DFT results

When a sheet of ZrSnTe4 is calculated with WC, the DOS within ~0.2 eV of E_F is 0.330 states/eV per atom.